Calculated properties

compound & symmetry & functional & result \\
\hline
orthorhombic La12AlSi5 & Immm & r2SCAN & Im ε_inter at ħω = 3 eV 12; Im ε_inter at ħω = 5 eV 6.7 \\
orthorhombic Rh2SbAs & Pmn21 & r2SCAN & Im ε_inter at ħω = 0.5 eV 40; Im ε_inter at ħω = 0.75 eV 30; Im ε_inter at ħω = 1 eV 20; Im ε_inter at ħω = 1.25 eV 23; Im ε_inter at ħω = 1.5 eV 20; Im ε_inter at ħω = 2 eV 22 \\
ScHfRu2 & P4/mmm & r2SCAN & Im ε_inter at ħω = 3 eV 15; Im ε_inter at ħω = 5 eV 15 \\
monoclinic IrPt3B2 & C2/m & r2SCAN & Im ε_inter at ħω = 3 eV 13; Im ε_inter at ħω = 5 eV 9.2 \\
Pd8Sn2S & Immm & r2SCAN & Im ε_inter at ħω = 3 eV 9.1; Im ε_inter at ħω = 5 eV 6.0 \\
orthorhombic W10Si3B3 & Fmm2 & r2SCAN & Im ε_inter at ħω = 3 eV 12; Im ε_inter at ħω = 5 eV 12 \\
tetragonal La2CuAu3Al4 & P-4m2 & r2SCAN & Im ε_inter at ħω = 0.5 eV 61; Im ε_inter at ħω = 0.75 eV 36; Im ε_inter at ħω = 1 eV 32; Im ε_inter at ħω = 1.25 eV 23; Im ε_inter at ħω = 1.5 eV 17; Im ε_inter at ħω = 2 eV 11 \\
HfCu6Si2 & P4/mmm & r2SCAN & Im ε_inter at ħω = 3 eV 14; Im ε_inter at ħω = 5 eV 8.3 \\
trigonal Zr2Ni4GaSb & P-3m1 & r2SCAN & Im ε_inter at ħω = 0.5 eV 30; Im ε_inter at ħω = 0.75 eV 22; Im ε_inter at ħω = 1 eV 28; Im ε_inter at ħω = 1.25 eV 18; Im ε_inter at ħω = 1.5 eV 13; Im ε_inter at ħω = 2 eV 16 \\
tetragonal ZrVRh6 & P4/mmm & r2SCAN & Im ε_inter at ħω = 3 eV 24; Im ε_inter at ħω = 5 eV 8.6 \\
hexagonal Pr2Ni12P7 & P-6 & r2SCAN & Im ε_inter at ħω = 3 eV 10; Im ε_inter at ħω = 5 eV 7.7 \\
MgNi3Sn3 & R-3 & r2SCAN & Im ε_inter at ħω = 3 eV 11; Im ε_inter at ħω = 5 eV 11 \\